At the r2SCAN+U+rVV10 level, CuMn3I8 [C2/m] shows a calculated fundamental gap including spin–orbit effects of 0.00 eV.